First-principles data

PET-OMAD-S (machine-learned potential) run on HgMgS2 (P3m1, No. 156) (remark: without LO-TO splitting) finished: ω_max(Γ) = 327 1/cm
r2SCAN run on FePd3 (R-3m, No. 166) finished: V/N = 14 Å³ per atom
AK13 run on BeAg2SnS4 (I-4, No. 82) finished: CBM effective mass = 0.42 m0
PBEsol run on Ga4BP5 (I-4m2, No. 119) finished: harmonic average of the effective mass of holes over crystal directions = 0.228 m0, shear modulus (VRH average) = 60.53 GPa, aggregate Young's modulus Y (VRH) = 150.1 GPa, second-order elastic constant C11 = 182.1 GPa, second-order elastic constant C12 = 35.86 GPa
DD-RSH-CAM run on CsRbV2N4 (F-43m), +2% uniaxial strain along [110] finished: calculated band gap Eg = 1.3 eV
r2SCAN run on Sc2CS (I-42d) finished: lowest optical-branch frequency at the BZ center (negative for an imaginary mode) = 113.5 1/cm, average electronic part of the relative permittivity = 9.757, static refractive index n(0) averaged over directions = 3.123
r2SCAN run on Hf2Ta2CN3 (Cmmm, No. 65) finished: density ρ = 14.18 g cm⁻³, mean nearest-neighbour distance = 2.194 Å, a = 6.353 Å, lattice constant b = 8.993 Å, length of lattice vector c = 3.169 Å, average Ta-site bond length (6 nearest neighbors) = 2.248 Å
MACE-MPA-0 (machine-learned potential) run on Ba5In (P4/mmm, No. 123), (100) in-plane biaxial strain of +2.4% finished: lowest optical-branch frequency at the BZ center (negative for an imaginary mode) = 24.22 1/cm